DFT results

amorphous oxide with a metal composition of In:Ga:Zn = 3:2:1, Zn atom (with a share of the trapped electrons; neighbours O at 1.94, 2.00 and 2.19 Å; nearest metal Ga at 2.53 Å; 1.48 Å from the defect) at an O vacancy (charge 0; the missing O was bonded to 1 In, 1 Ga and 1 Zn; nearest metals Zn at 1.5 Å, Ga at 1.7 Å, In at 2.5 Å, In at 3.1 Å and Ga at 3.4 Å) / r2SCAN (remark: such values missed their lab check; a learned potential made the glass) / quadrupole coupling C_Q of ⁶⁷Zn: 24.3 MHz / field-gradient asymmetry η: 0.72
indium zinc oxide (amorphous, 1 In per 2 Zn), Zn atom (bonded to 5 O; 2.48 Å from the defect) at interstitial H (charge -1; as a hydroxyl; nearest metals Zn at 2.5 Å, In at 2.8 Å, Zn at 2.9 Å, Zn at 3.1 Å and In at 3.1 Å) / LAK on r²SCAN geometries (remark: such values missed their lab check; a learned potential made the glass; it may ionize in a larger cell; metals trap two of the electrons, and in HSE06 such forms are almost never as stable as charge +1) / quadrupole coupling C_Q of ⁶⁷Zn: 10.5 MHz
gallium zinc oxide (amorphous, 1 Ga per 2 Zn), Zn atom (bonded to 4 O; 3.45 Å from the defect) at interstitial H (charge +1; as a hydroxyl; nearest metals Zn at 2.3 Å, Zn at 2.5 Å, Ga at 2.6 Å, Zn at 2.8 Å and Zn at 2.9 Å) / LAK on r²SCAN geometries (remark: such values missed their lab check; a learned potential made the glass) / quadrupole coupling C_Q of ⁶⁷Zn: 21.6 MHz
amorphous Ga-Zn oxide (Ga:Zn = 1:1), Zn atom (bonded to 4 O; 3.40 Å from the defect) at an O vacancy (charge +2; the missing O was bonded to 2 Ga and 1 Zn; nearest metals Zn at 1.8 Å, Ga at 2.0 Å, Ga at 2.4 Å, Ga at 3.0 Å and Zn at 3.2 Å) / r2SCAN (remark: such values missed their lab check; a learned potential made the glass) / quadrupole coupling C_Q of ⁶⁷Zn: 22.8 MHz / field-gradient asymmetry η: 0.52
amorphous In-Ga-Zn oxide (In:Ga:Zn = 2:1:3), Zn atom (bonded to 5 O at 1.89 to 2.41 Å), defect-free, quenched sample 4 / r²SCAN with semicore states (remark: such values missed their lab check; a learned potential made the glass) / quadrupole coupling C_Q of ⁶⁷Zn: -23.7 MHz
amorphous In-Ga-Zn oxide (In:Ga:Zn = 2:1:2), Zn atom (bonded to 4 O; 3.58 Å from the defect) at an O vacancy (charge 0; the missing O was bonded to 2 In and 1 Ga; nearest metals In at 1.5 Å, In at 2.0 Å, Ga at 2.1 Å, Ga at 3.2 Å and Zn at 3.4 Å) / r2SCAN (remark: such values missed their lab check; a learned potential made the glass) / quadrupole coupling C_Q of ⁶⁷Zn: -21.4 MHz / field-gradient asymmetry η: 0.35
amorphous In-Ga-Zn oxide (In:Ga:Zn = 1:3:6), Zn atom (bonded to 4 O; 3.48 Å from the defect) at interstitial H (charge +1; as a hydroxyl; nearest metals Zn at 2.3 Å, Zn at 2.4 Å, Zn at 2.5 Å, Ga at 2.8 Å and Zn at 2.8 Å) / LAK on r²SCAN geometries (remark: such values missed their lab check; a learned potential made the glass) / quadrupole coupling C_Q of ⁶⁷Zn: 16.8 MHz
InGaZnO4 in a low-density amorphous state at 5.53 g/cm³, Zn atom (neighbours O at 1.87, 1.94, 2.09 and 2.10 Å; nearest metal Zn at 2.85 Å; 2.52 Å from the defect) at interstitial H (charge +1; as a hydroxyl; nearest metals Ga at 2.3 Å, Zn at 2.4 Å, Zn at 2.5 Å, Zn at 2.5 Å and Ga at 2.9 Å) / HSE06 on r²SCAN geometries (remark: such values missed their lab check; a learned potential made the glass) / quadrupole coupling C_Q of ⁶⁷Zn: -37.5 MHz / field-gradient asymmetry η: 0.38
amorphous In-Zn oxide (In:Zn = 2:1), Zn atom (bonded to 5 O at 2.00 to 2.11 Å), defect-free, quenched sample 6 / LAK on r²SCAN geometries (remark: such values missed their lab check; a learned potential made the glass) / quadrupole coupling C_Q of ⁶⁷Zn: 12.0 MHz
gallium zinc oxide (amorphous, 2 Ga per 1 Zn), Zn atom (bonded to 4 O; 3.55 Å from the defect) at an O vacancy with one H 2.8 Å away (charge -1; as H on metal; the missing O was bonded to 2 Ga and 1 Zn; the metals nearest to the vacant site are Ga at 1.5 Å, Ga at 1.5 Å, Zn at 2.6 Å, Ga at 3.5 Å and Zn at 3.5 Å) / HSE06 on r²SCAN geometries (remark: such values missed their lab check; a learned potential made the glass; metals trap two of the electrons) / quadrupole coupling C_Q of ⁶⁷Zn: 7.9 MHz
indium zinc oxide (amorphous, 1 In per 5 Zn), Zn atom (neighbours O at 1.95, 1.98 and 2.05 Å; H at 1.57 Å; nearest metal Zn at 2.63 Å; 1.57 Å from the defect) at an O vacancy with one H 2.2 Å away (charge -1; as H on metal; the missing O was bonded to 4 Zn; the metals nearest to the vacant site are Zn at 1.6 Å, Zn at 1.6 Å, Zn at 1.9 Å, Zn at 2.3 Å and Zn at 3.4 Å) / HSE06 on r²SCAN geometries (remark: such values missed their lab check; a learned potential made the glass; it may ionize in a larger cell; metals trap two of the electrons, and in HSE06 such forms are almost never as stable as charge +1) / quadrupole coupling C_Q of ⁶⁷Zn: 24.3 MHz / field-gradient asymmetry η: 0.37
amorphous oxide with a metal composition of In:Ga:Zn = 1:1:2, Zn atom (bonded to 5 O; to 4 O without the defect; 3.75 Å from the defect) at an O vacancy holding two H (charge 0; as two H on metals; the missing O was bonded to 1 Ga and 2 Zn; nearest metals Ga at 1.9 Å, Zn at 1.9 Å, Zn at 2.1 Å, Zn at 3.1 Å and Ga at 3.3 Å) / LAK on r²SCAN geometries (remark: such values missed their lab check; a learned potential made the glass) / quadrupole coupling C_Q of ⁶⁷Zn: 13.5 MHz
indium zinc oxide (amorphous, 1 In per 3 Zn), Zn atom (bonded to 4 O at 1.93 to 2.05 Å), pristine structure from quench run 5 / r²SCAN with semicore states (remark: such values missed their lab check; a learned potential made the glass; the sign means little, as η is near 1) / quadrupole coupling C_Q of ⁶⁷Zn: 21.2 MHz
amorphous In-Zn oxide (In:Zn = 1:1), Zn atom (with a share of the trapped electrons; neighbours O at 1.98, 2.01 and 2.03 Å; nearest metal In at 2.61 Å; 2.52 Å from the defect) at interstitial H (charge -1; as a hydroxyl; nearest metals Zn at 2.3 Å, In at 2.5 Å, Zn at 2.5 Å, Zn at 2.7 Å and In at 3.0 Å) / r2SCAN (remark: such values missed their lab check; a learned potential made the glass; it may ionize in a larger cell; metals trap two of the electrons, and in HSE06 such forms are almost never as stable as charge +1; includes a lasting rearrangement of the glass) / quadrupole coupling C_Q of ⁶⁷Zn: 13.0 MHz / field-gradient asymmetry η: 0.81
gallium zinc oxide (amorphous, 1 Ga per 5 Zn), Zn atom (bonded to 5 O; to 4 O without the defect; 2.49 Å from the defect) at interstitial H (charge +1; as a hydroxyl; nearest metals Zn at 2.5 Å, Zn at 2.5 Å, Ga at 2.7 Å, Zn at 2.9 Å and Zn at 3.3 Å) / r2SCAN (remark: such values missed their lab check; a learned potential made the glass) / quadrupole coupling C_Q of ⁶⁷Zn: -17.7 MHz / field-gradient asymmetry η: 0.81
gallium zinc oxide (amorphous, 5 Ga per 1 Zn), Zn atom (with a share of the trapped electrons; neighbours O at 1.91, 1.99 and 2.16 Å; nearest metal Ga at 2.34 Å; 2.56 Å from the defect) at interstitial H (charge -1; as a hydroxyl; nearest metals Zn at 2.5 Å, Ga at 2.5 Å, Zn at 2.6 Å, Ga at 2.8 Å and Ga at 3.0 Å) / r2SCAN (remark: such values missed their lab check; a learned potential made the glass; metals trap two of the electrons; the sign means little, as η is near 1) / quadrupole coupling C_Q of ⁶⁷Zn: -26.9 MHz / field-gradient asymmetry η: 0.94
amorphous oxide with a metal composition of In:Ga:Zn = 5:1:6, Zn atom (bonded to 4 O at 1.90 to 2.08 Å), pristine structure from quench run 7 / LAK on r²SCAN geometries (remark: such values missed their lab check; a learned potential made the glass) / quadrupole coupling C_Q of ⁶⁷Zn: -24.0 MHz
amorphous In-Zn oxide (In:Zn = 5:1), Zn atom (neighbours O at 1.98, 1.98 and 2.05 Å; H at 1.63 Å; nearest metal In at 3.16 Å; 1.63 Å from the defect) at an O vacancy holding two H (charge +2; as one H on metal and a hydroxyl; the missing O was bonded to 2 In and 1 Zn; nearest metals Zn at 1.9 Å, In at 2.3 Å, In at 2.5 Å, Zn at 2.7 Å and In at 3.4 Å) / HSE06 on r²SCAN geometries (remark: such values missed their lab check; a learned potential made the glass; the sign means little, as η is near 1) / quadrupole coupling C_Q of ⁶⁷Zn: -11.4 MHz / field-gradient asymmetry η: 0.99